First-principles data

| Formula | Method | Remark | Result |
|---|---|---|---|
| CrSc on an a-HfO2 substrate | DFT (r2SCAN) | a learned potential made the glass | work function of the parted electrode 3.16 eV; unrelaxed work of separation 3.58 J/m² |
| IrTa on an a-HfSiO4 substrate | DFT (r2SCAN) | a learned potential made the glass | work function of the parted electrode 4.01 eV; unrelaxed work of separation 2.19 J/m² |
| HfZr on an a-ZrO2 substrate | DFT (r2SCAN) | a learned potential made the glass | work function of the parted electrode 3.49 eV; unrelaxed work of separation 4.25 J/m² |
| Zr3Nb on an a-HfO2 substrate | DFT (r2SCAN) | a learned potential made the glass | work function of the parted electrode 3.46 eV; unrelaxed work of separation 3.52 J/m² |
| W3Ta on an a-ZrO2 substrate | DFT (r2SCAN) | a learned potential made the glass | work function of the parted electrode 4.21 eV; unrelaxed work of separation 3.38 J/m² |
| Hf3Co on an a-HfO2 substrate | DFT (r2SCAN) | a learned potential made the glass | work function of the parted electrode 3.53 eV; unrelaxed work of separation 3.80 J/m² |
| TiV on amorphous HfO2 | DFT (r2SCAN) | a learned potential made the glass | work function of the parted electrode 3.71 eV; unrelaxed work of separation 3.88 J/m² |
| Sr3Hf on an a-HfO2 substrate | DFT (r2SCAN) | a learned potential made the glass | work function of the parted electrode 2.65 eV |